Computed values

According to transition-state theory on rev-vdW-DF2//r2SCAN+rVV10, the reaction N-H* + Sn(NMe2)4 → N-Sn(NMe2)3* + HNMe2 (first ligand exchange) on NH2-functionalized Si(100)-(2×1) with one NH2/H pair on each dimer, identically oriented throughout the row (A_cell = 1.18 nm²) (remark: r2SCAN+rVV10 missed its lab check on barriers) has a decadic logarithm of the unimolecular rate constant (s⁻¹) for reaction of the adsorbed complex at 100 °C of 7.4, a decadic logarithm of the unimolecular rate constant (s⁻¹) for reaction of the adsorbed complex at 200 °C of 8.5, a decadic logarithm of the unimolecular rate constant (s⁻¹) for reaction of the adsorbed complex at 300 °C of 9.2 and a decadic logarithm of the unimolecular rate constant (s⁻¹) for reaction of the adsorbed complex at 400 °C of 9.7.
At the transition-state theory on HSE06-D3(BJ)//r2SCAN+rVV10 with a ωB97M-V cluster correction level, the reaction O-H* + Ti(OEt)4 → O-Ti(OEt)3* + EtOH (first ligand exchange) on OH-terminated α-cristobalite SiO2(101) with 4.9 OH nm⁻² as single silanols (A_cell = 1.63 nm²) (remark: r2SCAN+rVV10 missed its lab check on barriers; the products lie above the transition state) shows a decadic logarithm of the unimolecular rate constant (s⁻¹) for reaction of the adsorbed complex at 100 °C of 9.9, a decadic logarithm of the unimolecular rate constant (s⁻¹) for reaction of the adsorbed complex at 200 °C of 10.4, a decadic logarithm of the unimolecular rate constant (s⁻¹) for reaction of the adsorbed complex at 300 °C of 10.8 and a decadic logarithm of the unimolecular rate constant (s⁻¹) for reaction of the adsorbed complex at 400 °C of 11.1.
According to transition-state theory on HSE06-D3(BJ)//r2SCAN+rVV10, the etch step (*Ge)GeH(OH)2 + HF(g) + H2O(g) → *GeH + GeHF(OH)2(g) + H2O(g) (HF breaking the last Ge-Ge back bond, with H2O as the proton's relay) on Ge(111), with one H on each top Ge atom (1.25 nm² cell) (remark: r2SCAN+rVV10 missed its lab check on barriers) has a decadic logarithm of the barrier-crossing rate constant in s⁻¹ from the adsorbed state at 25 °C of -16.8, a decadic logarithm of the barrier-crossing rate constant in s⁻¹ from the adsorbed state at 250 °C of -4.0 and a decadic logarithm of the barrier-crossing rate constant in s⁻¹ from the adsorbed state at 600 °C of 2.8.
At the transition-state theory on rev-vdW-DF2//r2SCAN+rVV10 level, the reaction N-H* + VO(OiPr)3 → N-VO(OiPr)2* + iPrOH (first ligand exchange) on (0001) surface of β-Si3N4 covered by 6.0 NH2 and 6.0 NH per nm² (in-plane supercell area 1.50 nm²) (remark: r2SCAN+rVV10 missed its lab check on barriers) shows a log k (base 10, s⁻¹) referenced to the adsorbed state, T = 100 °C of -1.4, a log k (base 10, s⁻¹) referenced to the adsorbed state, T = 200 °C of 1.5, a log k (base 10, s⁻¹) referenced to the adsorbed state, T = 300 °C of 3.4 and a log k (base 10, s⁻¹) referenced to the adsorbed state, T = 400 °C of 4.8.